Compound; Symmetry; System; Method; Remark; Result; measured
K2IrBr6 (111) surface; Fm-3m, #225; 11.7-Å-thick slab; BEEF-vdW; doubtful: it includes the strain energy of another functional's geometry; γ_surf 0.1 J m⁻²; -
Al2InGa3As2Sb4; C2; -; SevenNet-l3i5 (machine-learned potential); -; volume 23 Å3/atom; -
CaBiS2Cl; C2/m, #12; -; RS-DDH; -; "computed largest spacing between adjacent energy levels near the Fermi level 3.153 eV; computed gap between the highest occupied and lowest unoccupied levels 3.153 eV"; -
IrGe4; P3121, #152; lutetium substitutional on iridium, sublattice concentration 1/6; r2SCAN+SOC; doubtful: it includes the strain energy of another functional's geometry; ΔE_sub 2.0 eV; -
Pd9Au2Zn; P4/mmm, #123; -; HISS; -; density of states within about 0.4 eV of the Fermi energy 0.650 states/eV per atom; -
Y2Ni3B6 (010) surface; Cmmm, #65; 4.3-Å-thick slab; DFT (LDA); doubtful: it includes the strain energy of another functional's geometry; γ_surf 3.1 J m⁻²; -
Co3Pt2Ni4; -; (100) slab, slab thickness of about 11 Å, surface indexed in the ordered cell; DFT (r2SCAN); -; "density of states within about 0.2 eV of the Fermi energy 0.859 states/eV per atom; spin polarisation near the Fermi level -68.91 %; maximum spin magnetic moment on a single atom 2.184 μ_B"; -
Cd2ZnSeTe2; P3m1; Sb substituting for Se (next to 3 Cd and 1 Zn), 1 in 6; DFT (r2SCAN); -; "unit-cell edge length a 4.443 Å; length of lattice vector c 21.89 Å; ⟨d⟩ from the doped site to its 4 NNs 2.706 Å; relative change in volume per atom 1.141 %"; -
Hf4S3Se5; Pm, #6; bismuth substitutional on selenium (site 2 of 5), sublattice concentration 1/10; DFT (LDA); doubtful; "total spin moment per cell 0.000 μ_B; maximum spin magnetic moment on a single atom 0.000 μ_B"; -
NiS2 (100) surface; Pnnm, #58; 9.0-Å-thick slab; r2SCAN+rVV10; -; γ_surf 0.9 J m⁻²; -
CaTiF6; C2/m, #12; -; hybrid DFT (HSE06); -; computed smallest valence-to-conduction band gap at the same k-point 7.134 eV; -
Sr2HfIrO6; C2/m, #12; neutral strontium self-interstitial, supercell of 30 atoms; DFT (PBEsol); -; "density of states within about 0.4 eV of the Fermi energy 0.330 states/eV per atom; spin polarisation near the Fermi level -5.33 %; total spin moment per cell 0.371 μ_B; maximum spin magnetic moment on a single atom 0.093 μ_B"; -
Mg2Pt3Al (010) surface; Cmmm, #65; 6.2-Å-thick slab; DFT (LDA); -; computed band gap Eg 0.0 eV; -
Ti4TaW13; Cm, #8; large pair separation; vdW-DF-cx; -; density of states within about 0.4 eV of the Fermi energy 0.781 states/eV per atom; -
Ti3NbGe5Si3; P2, #3; neutral germanium vacancy (next to 5 Ge, 2 Nb and 3 Ti), supercell of 36 atoms; WC; -; density of states within about 0.4 eV of the Fermi energy 0.418 states/eV per atom; -
Pd3In; Pm-3m, #221; cadmium substitutional on palladium, sublattice concentration 1/24; HISS; -; density of states within about 0.4 eV of the Fermi energy 0.301 states/eV per atom; -
OsTlO3 (10-11) surface; R-3, #148; 9.0-Å-thick slab; HSE12s+SOC; doubtful: it includes the strain energy of another functional's geometry; γ_surf 0.3 J m⁻²; -
YAgSeTe; Cmm2; neutral Y interstitial, 32-atom cell, from the pure elements; MACE-MPA-0+D3(BJ) (machine-learned potential); -; E_form -1.4 eV; -
CaNi2In2 (110) surface; C2/m, #12; 11.1-Å-thick slab; DFT (PBEsol); -; work function 4.2 eV; -
MgZn6O7; R3, #146; neutral zinc vacancy (site 1 of 2), 28-atom cell, chemical potentials of the pure elements; DFT (PBEsol); -; E_form 5.7 eV; -
HfO2; P42/nmc; -; DFT (PBEsol); -; "single-crystal elastic constant C44 30.18 GPa; Hill-averaged Poisson ratio 0.333"; HfO2 (phase not stated): Poisson's ratio 0.2
Hf2ZrNbS8; P-3m1, #164; antimony substitutional on sulfur (site 1 of 4), sublattice concentration 1/24; mBEEF; doubtful: it includes the strain energy of another functional's geometry; ΔE_sub 3.5 eV; -
GaSn2Bi (110) surface; I-42d, #122; 6.8-Å-thick slab; DFT (PBEsol); doubtful; work function 4.3 eV; -
LaAsP; P21/c, #14; -; hybrid DFT (HSE06); -; "computed largest spacing between adjacent energy levels near the Fermi level 0.365 eV; computed gap between the highest occupied and lowest unoccupied levels 0.365 eV"; -